triclinic TaNbAs₂P₂ (P1̄); optB88-vdW (remark: doubtful: it includes the strain energy of another functional's geometry); alloy formation enthalpy from the C2/m parent compounds NbAsP and TaAsP: -0.804 meV atom⁻¹